PET-OMAD-S (machine-learned potential) gives Ti2TaAl5 in Pmm2 a GH of 73.16 GPa and a VRH Young's modulus of 181.5 GPa.
MACE-MPA-0 (machine-learned potential) predicts that B₄AlP₄As in Imm2 has a GH of 62.19 GPa, a VRH Young's modulus of 157.8 GPa, a Voigt-Reuss-Hill Poisson ratio ν_VRH of 0.269, an empirically estimated Vickers hardness of 9.391 GPa, a vL (polycrystal) of 7.710 km s⁻¹ and a polycrystalline shear wave velocity of 4.336 km s⁻¹.
r2SCAN predicts that AgSrAs in P6₃/mmc has a GH of 35.00 GPa, a VRH Young's modulus of 86.82 GPa, a second-order elastic constant C11 of 131.0 GPa, a second-order elastic constant C12 of 47.83 GPa, a second-order elastic constant C13 of 25.31 GPa and a second-order elastic constant C33 of 72.42 GPa.
PBEsol gives ZrPbO₃ in P4mm (in the unit cell of PbTiO₃) a GH of 65.69 GPa, a VRH Young's modulus of 179.1 GPa, a second-order elastic constant C11 of 329.2 GPa, a second-order elastic constant C12 of 130.8 GPa, a second-order elastic constant C13 of 180.3 GPa and a second-order elastic constant C33 of 322.6 GPa.